Simulation summary

[PBEsol] CaIr2Sn2 (P4/nmm), (110) facet, slab thickness = 4.4 Å: electron work function = 3.83 eV
[HSE06] BaMg2AuAg (I4mm), (100) facet, slab thickness = 6.7 Å: electron work function = 3.21 eV
[r2SCAN] FeRh4 (I4/mmm), (001) facet, slab thickness = 9.2 Å (remark: not the ground state; doubtful): electron work function = 5.15 eV
[HSE03] Ni2Si (P4/nmm), (100) facet, slab thickness = 8.5 Å: electron work function = 4.80 eV [experiment: Ni2Si (Pnma): work function 4.94 eV]
[r2SCAN+SOC] ordered Mg0.8Zn0.2In (P4/mmm), (110) facet, slab thickness = 8.9 Å: electron work function = 4.03 eV
[PBEsol] CaGe2, (11-20) film, about 10 Å thick, with Ba for the outermost Ca: electron work function = 2.49 eV
[EV93] Y4AgAl3 (P4/mmm), (110) facet, slab thickness = 5.0 Å: electron work function = 2.71 eV
[WC] Mg7In2Ga2 (C2/m), (100) surface, 3.4 Å film: electron work function = 3.14 eV
[rVV10] Zr3VSe8 (R-3m), sheet, 1 layer: electron work function = 5.63 eV
[HSE03] Sr2CuFeO3S (P4/nmm), (100) facet, slab thickness = 3.8 Å (remark: doubtful: this k-mesh is coarse for a metal): electron work function = 3.10 eV
[HISS] Y3Sc2 (C2/c), (001) facet, slab thickness = 4.1 Å: electron work function = 3.02 eV
[PBEsol] SrPd2In (R-3m), (11-20) surface, 11.5 Å film: electron work function = 3.74 eV